## IrFe2Ti [F-43m], Ru on the Ir site (Ru_Ir), substitution level 1/8
PBEsol results
ΔE_sub: 0.54 eV

## NiAl2O4 (nickel aluminate) [I4_1/amd], Bi on the Ni site (Bi_Ni), substitution level 1/4
WC results
remark: doubtful: it includes the strain energy of another functional's geometry
ΔE_sub: 1.24 eV

## Ag5PO4Se [P4/nmm], Sb on the P site (Sb_P), substitution level 1/4
r²SCAN results
ΔE_sub: 5.09 eV

## InS (indium monosulfide) [Pnnm], Bi on the S site (Bi_S), substitution level 1/16
PET-OMAD-S (machine-learned potential) results
remark: doubtful: it relaxed to a cell whose proportions differ from the given one's by over 8%
ΔE_sub: 2.18 eV

## Hf5Si3 [P63/mcm], Gd substituting for Hf (8-fold site), 1 in 20
r²SCAN results
ΔE_sub: 1.44 eV

## WTaSi [Pnma], Mo on the Ta site (Mo_Ta), substitution level 1/8
WC results
remark: doubtful: it includes the strain energy of another functional's geometry
ΔE_sub: 0.75 eV

## Ag5IrCa6 [C2/m], Pd on the Ag site (Pd_Ag) (next to 8 Ca), substitution level 1/15
SevenNet-l3i5 (machine-learned potential) results
ΔE_sub: -0.62 eV

## AlInZnZr [Pmmm], Au on the Zn site (Au_Zn), substitution level 1/8
r²SCAN results
ΔE_sub: -0.48 eV

## hexagonal yttrium disilicide, Pt on the Si site (Pt_Si), substitution level 1/16
r²SCAN+SOC results
ΔE_sub: -3.61 eV

## Ni3In [P63/mmc], Ag substituting for In, 1 in 6
vdW-DF-cx results
remark: doubtful: it includes the strain energy of another functional's geometry
ΔE_sub: 1.34 eV

## AgNCO [P2_1/m], Cl on the O site (Cl_O), substitution level 1/8
SCAN+rVV10 results
remark: doubtful: it includes the strain energy of another functional's geometry
ΔE_sub: 0.27 eV

## Pd3Fr2Te4 [Fmmm], Cs on the Fr site (Cs_Fr), substitution level 1/8
HSE06 results
remark: doubtful: it includes the strain energy of another functional's geometry
ΔE_sub: -0.13 eV

## ZrS (zirconium monosulfide) [P4/nmm], O on the S site (O_S), substitution level 1/16
HSE06 results
remark: doubtful: it includes the strain energy of another functional's geometry
ΔE_sub: -0.64 eV

## Al3Cu2 [P-3m1], Sn on the Cu site (Sn_Cu), substitution level 1/12
PET-OMat-S (machine-learned potential) results
ΔE_sub: 2.63 eV

## Al6C3N2 [R-3m], S on the C site (S_C) (6-fold site), substitution level 1/12
PBEsol results
ΔE_sub: 1.21 eV

## RaS2 [C2/c], As on the S site (As_S), substitution level 1/16
HSE06 results
ΔE_sub: 1.76 eV